Simulation summary

* reaction in which H2O2 oxidizes the Si-Si bond of the silicon model cluster Si(SiH3)F2-SiH3 in water, no further explicit waters, etchant at 1 mol/L, one-step oxidation: ωB97M-V/SMD//B3LYP-D4 (remark: this method missed its lab check; a closed shell was kept, though an open one is lower; probably too high, as this functional overestimates saddles with a long O-O bond) Gibbs energy barrier at 25 °C (largest rise from the reactants or any minimum reached first) 137.4 kJ/mol, log10 of the Eyring rate per bond in s⁻¹ (25 °C, 1 mol/L of etchant) -11.3, log10 of the second-order Eyring rate constant per bond in L mol⁻¹ s⁻¹ (25 °C, dilute limit) -11.3